First-principles data

titanium gold aluminum carbide Ti₄AuAlC₂ in P6̄m2 | DFT (r2SCAN) | electrons per atom (filled shells, C 2p): 3.4 | band centre from the Fermi level (filled shells, C 2p): -3.43 eV